Computed values

Task: estimate the HSE06 hybrid DFT result for K on a lattice site in diamond cubic Si (Fd-3m) (neutral defect with 1 unpaired electron, potassium relaxed off-center) (remark: from a small supercell, whose images affect the defect strongly).
Answer: shortest K–Si distance among the neighbors of K and of its initial site 2.89 angstrom, distance r(K–Si) to the 2nd nearest of the Si atoms adjacent to K or to its site before relaxation 2.90 angstrom and distance r(K–Si) to the 3rd–4th nearest Si (counting atoms neighbouring K or its initial position) 3.06 angstrom